## Li3Ga2AlSO5 (P1)
PBE+D3(BJ) results
electron effective mass: 0.40 m_e

## Ga3AlP3As (R3m), V_As (q = 0) defect, 32-atom cell, from the pure elements
PBE+D3(BJ) results
remark: doubtful: it includes the strain energy of another functional's geometry
formation energy: 3.6 eV

## HfNi2Si2 (I4/mmm)
MACE-MPA-0 (machine-learned potential) results
formation energy: -0.8 eV/atom

## Sb4SeS5, two-dimensional (2D) nanosheet
MACE-MPA-0 (machine-learned potential) results
formation energy: -0.2 eV/atom

## NbVS2Se2, two-dimensional (2D) nanosheet
RPBE results
remark: doubtful: it includes the strain energy of another functional's geometry
energy of mixing from VSSe and NbSSe as such sheets: 1.531 meV/atom

## InBi (P4/nmm)
DFT (LDA) results
density of states within about 0.4 eV of the Fermi level: 0.327 states/eV per atom

## Zn4S2SeTe (Cm), (010) surface, 10.1 Å film
DFT-PBE results
surface energy: 0.3 J/m2

## Sc2InGaN4 (Pmm2)
PW91 results
remark: doubtful: it includes the strain energy of another functional's geometry
formation energy: -0.9 eV/atom

## C40 NbSi2
DFT-PBEsol results
density of states within about 0.2 eV of the Fermi level: 0.369 states/eV per atom

## GeO2, (001) slab, about 7 Å thick, with W for the outermost Ge
DFT-PBEsol results
mean distance to the nearest neighbour: 1.888 Å
height between the outermost atoms: 6.047 Å
distance from a replaced site to the nearest atom of the rest of the film: 1.860 Å

## zinc blende HgSe, (110) surface, 11.1 Å film
PBE+D3(BJ) results
remark: doubtful: it includes the strain energy of another functional's geometry
surface energy: 0.3 J/m2

## SiP, Se substituting for P (site 3 of 3) in a sheet, 1 in 18
DFT-PBE results
lattice constant a: 3.585 Å
lattice constant b: 20.41 Å
height between the outermost atoms: 4.759 Å
mean distance from the doped site to its 3 nearest neighbours: 2.418 Å
change in area per atom: 0.724 %

## TeSe (P4/mmm)
DFT-PBEsol results
volume: 26 Å³/atom

## Al2AsBi (P3m1), (11-20) surface, 12.8 Å film
DFT-PBE results
computed smallest direct gap: 0.710 eV

## Zn, (10-10) slab, about 12 Å thick, with Ag for the outermost Zn
DFT-PBEsol results
work function: 4.8 eV

## VNiSi (F-43m), neutral V interstitial, 24-atom cell
optB86b-vdW results
spin polarisation near the Fermi level: 38.21 %
net spin moment of the cell: 5.613 μB
largest spin moment on one atom: 0.989 μB

## BaZrO2 (R3m), (11-20) surface, 3.7 Å film
DFT-PBE results
computed band gap: 0.0 eV

## HfSnO4 (P-421m), (100) surface, 7.3 Å film
DFT-PBE results
mean distance to the nearest neighbour: 2.020 Å
distance between the film's outermost nuclei: 6.910 Å
shortest distance between two atoms: 1.984 Å

## MgZn4S5 (Imm2)
DFT (r2SCAN) results
hole mass (harmonic mean over directions): 0.460 m_e
highest zone-centre vibration of the computed cell: 370.8 cm⁻¹

## pyrite-type PtSb2 (Pa-3), (001) surface, 13.1 Å film
DFT (r2SCAN) results
ionization potential: 4.8 eV

## rock salt LuN, (001) surface, 11.9 Å film
DFT-PBE results
electron affinity: 3.1 eV

## rutile SnO2 (P42/mnm), (100) surface, 4.8 Å film
DFT (LDA) results
electron affinity: 6.4 eV
measured: SnO2 (P42/mnm): electron affinity 4.8 eV

## Bi2TaSbO8 (Cm)
HSE06@PBE results
computed band gap: 4.1 eV

## In2Sc2GaAlN6 (Cm)
DFT-PBE results
formation energy: -0.8 eV/atom

## Si3C2Ge (Imm2)
PET-OMAD-S (machine-learned potential) results
lowest optical phonon at the zone centre (negative if imaginary): 182.8 cm⁻¹

## Al2NP (R3m), Te substituting for P, 1 in 7
DFT-PBEsol results
remark: doubtful: it includes the strain energy of another functional's geometry
substitution energy: 1.8 eV

## InTaS2Se2 (P21/c), (001) surface, 6.3 Å film
PET-OMAD-S (machine-learned potential) results
surface energy: 0.3 J/m2

## rutile-type RuO2, (001) surface, 7.8 Å film
DFT-PBE results
mean distance to the nearest neighbour: 1.897 Å
distance between the film's outermost nuclei: 6.069 Å
shortest distance between two atoms: 1.843 Å

## BaZrO3 (I4/mcm), N_O defect (site 2 of 2), 16.7% N
revPBE results
net spin moment of the cell: 1 μB
largest spin moment on one atom: 0.805 μB

## ecandrewsite (ZnTiO3), Sn_Ti defect, 1 in 8
DFT (r2SCAN) results
lattice constant a: 5.101 Å
lattice constant c: 13.91 Å
mean distance from the doped site to its 6 nearest neighbours: 2.066 Å
change in volume per atom: 1.446 %

## Ru5Rh (Pmm2), Ag_Rh defect, 25% Ag
DFT-PBE results
lattice constant a: 2.727 Å
lattice constant b: 12.96 Å
lattice constant c: 4.727 Å
mean distance from the doped site to its 12 nearest neighbours: 2.730 Å
change in volume per atom: 0.925 %

## Si3CGe2 (P3m1), (11-20) surface, 3.6 Å film
DFT-PBEsol results
electron affinity: 4.4 eV